{"compound": "Au_4 on single-layer MoS2", "system": "most stable isomer not lying flat on the surface", "method": "r2SCAN+rVV10", "shortest Au-Au distance in the cluster [Å]": 2.52, "shortest adsorbate–S(surface) distance [Å]": 2.25, "Q_Bader of the cluster [e]": -0.08, "net spin magnetization of the cluster by Hirshfeld partitioning [μB]": 0.0, "E_adh (vs. isolated cluster at its as-adsorbed geometry, positive if bound) [eV]": 2.72}
{"compound": "Au_5 on unpassivated Ge(100) p(2×2) (buckled-dimer reconstruction)", "system": "energetically best arrangement flat on the substrate", "method": "r2SCAN+rVV10", "remark": "may include a change of the surface itself", "shortest Au-Au distance in the cluster [Å]": 2.68, "shortest adsorbate–Ge(surface) distance [Å]": 2.41, "Q_Bader of the cluster [e]": -1.14, "net spin magnetization of the cluster by Hirshfeld partitioning [μB]": 0.0, "E_adh (vs. isolated cluster at its as-adsorbed geometry, positive if bound) [eV]": 9.05}
{"compound": "6-atom gold cluster supported on monolayer HfS2 in the 1T phase", "system": "energetically best arrangement flat on the substrate", "method": "r2SCAN+rVV10", "remark": "the flat form isn't level", "shortest Au-Au distance in the cluster [Å]": 2.63, "shortest adsorbate–S(surface) distance [Å]": 2.45, "Q_Bader of the cluster [e]": 0.11, "net spin magnetization of the cluster by Hirshfeld partitioning [μB]": 0.0, "E_adh (vs. isolated cluster at its as-adsorbed geometry, positive if bound) [eV]": 2.54}
{"compound": "a 3-atom Au cluster on bare ZrN(100)", "system": "lowest flat-lying form", "method": "r2SCAN+rVV10", "shortest Au-Au distance in the cluster [Å]": 2.85, "shortest adsorbate–Zr(surface) distance [Å]": 2.73, "Q_Bader of the cluster [e]": -1.90, "net spin magnetization of the cluster by Hirshfeld partitioning [μB]": 0.0, "E_adh (vs. isolated cluster at its as-adsorbed geometry, positive if bound) [eV]": 7.50}